First-principles data

Within r²SCAN, a (10-12)-oriented Mg19SbC2ON7S2 surface [P6_3/mmc] is found to have a surface energy σ of 1.24 J m⁻². Within r²SCAN, a (100)-oriented Cs5CuGe2S8 surface [Immm] is found to have a surface energy σ of 0.14 J m⁻². Within r²SCAN, a (10-11)-oriented Y2Co3Ru surface [R-3m] is found to have a surface energy σ of 1.58 J m⁻². Within r2SCAN+rVV10, a (101)-oriented AgHg2InTe4 surface [I-4] is found to have a surface energy σ of 0.39 J m⁻².